PET-OMat-S+D3(BJ) (machine-learned potential) gives S-site Sb (site 3 of 3) in HfSn3S3Se5 (space group P3m1) (1 of 9 replaced) a substitution energy E_sub of 1.54 eV.
HSE06+D3(BJ) predicts that Bi-site Sb in BiTeO3I (space group P21/c) (1 of 4 replaced) (remark: doubtful: it includes the strain energy of another functional's geometry) has a substitution energy E_sub of 0.42 eV.
HSE06 gives N-site C in MgSc2InN (space group P4/mmm) (1 of 8 replaced) a substitution energy E_sub of 2.44 eV.
r²SCAN+SOC predicts that Cu-site Au in MgCuO2 (space group Cmme) (1 of 8 replaced) (remark: doubtful: it includes the strain energy of another functional's geometry) has a substitution energy E_sub of 2.50 eV.
optB86b-vdW gives Sb-site In in Yb4Rh7Sb6 (space group Im-3m) (1 of 24 replaced) (remark: doubtful: it includes the strain energy of another functional's geometry) a substitution energy E_sub of 0.69 eV.
PBEsol gives Fe-site Si in Fe3Ge (space group Pm-3m) (1 of 24 replaced) a substitution energy E_sub of 0.06 eV.
r²SCAN+D3(BJ)+SOC predicts that N-site Cl in CuPN2 (space group I-42d) (1 of 16 replaced) (remark: doubtful: it includes the strain energy of another functional's geometry) has a substitution energy E_sub of 4.98 eV.
rev-vdW-DF2 predicts that Na substituting for Al in Pt3Al (space group P4/mbm) (1 in 8) (remark: doubtful: it includes the strain energy of another functional's geometry) has a substitution energy E_sub of 2.99 eV.